With SCAN, we obtain for tetragonal NaIF (I4/mmm) a CBM effective mass of 0.58 m₀.

Calculations on γ-Bi2Sn2O7 (-1% [110] uniaxial strain) with DFT (PBEsol) yield a volume per atom of 13.6 Å^3/atom.

With r2SCAN meta-GGA, we obtain for monoclinic Ga3Al2N2P3 (Cm) a volume per atom of 16.1 Å^3/atom.

With HSE06 hybrid DFT, we obtain for rhombohedral calcium iron ruthenium oxide (Ca3FeRuO8) (R3m) (in the Ba3FeRuO8 lattice) a maximum local spin moment of 3.607 μ_B.

Calculations on Ti2Co3Ni2Al3 (P4mm) (on the lattice of Ti2Ru3Ni2Al3) with PBEsol+SOC yield a calculated energy gap of 0.00 eV.

Calculations on cubic Mg-Zr-Co-In compound MgZrCoIn (F-43m) with DFT (PBEsol) yield a bulk elastic modulus of 115 GPa.

With PBE0-1/3, we obtain for monoclinic Si2H2Cl4 (P21/c) a calculated smallest valence-to-conduction band gap at the same k-point of 7.215 eV.

With MGGAC, we obtain for PbGe3 (P-4m2) (-1% biaxial strain in the (110) plane) a calculated energy gap of 0.00 eV.

With DFT (PBEsol), we obtain for tetragonal Ta-Ir-Al-Ga compound Ta2Ir12AlGa (I4/mmm) (in the Ta2Co12AlGa lattice) a mean NN distance of 2.490 angstrom and an average distance from the Ir site to its 12 nearest neighbors of 2.519 angstrom.

Calculations on tetragonal Ca2CrO3Br (P4/nmm) with PBEsol+SOC (remark: not the ground state) yield a CBM effective mass of 0.64 m₀.

Calculations on cubic Mg-Nb-Fe compound MgNbFe2 (Fm-3m) with DFT (PBEsol) yield an average DOS within approximately ±0.2 eV of the Fermi level of 1.024 states/eV per atom, a Fermi velocity averaged over the Fermi surface of 2.327 10⁵ m/s, a spin polarisation in the vicinity of the Fermi level of -60.73 % and a maximum local spin moment of 0.466 μ_B.

Calculations on orthorhombic Hf4C3Se (Cmmm) with DFT (PBEsol) yield an elastic Debye temperature θD of 458.2 K.

Calculations on monoclinic C2H6N4Se2 (P21/c) (at 1.5 gigapascals) with BEEF-vdW yield a harmonic average of the effective mass of holes over crystal directions of 1.481 m₀.

Calculations on orthorhombic strontium palladium germanide (SrPd3Ge) (Imma) with r2SCAN-L yield an average DOS within approximately ±0.2 eV of the Fermi level of 0.419 states/eV per atom.

With PET-OMat-S (machine-learned potential), we obtain for hexagonal Ni-Pt compound Ni3Pt (P63/mmc) a volume per atom of 12.1 Å^3/atom.

With DFT (PBEsol), we obtain for monoclinic Cu2MnSiS3Se (Cm) a bulk elastic modulus of 83 GPa.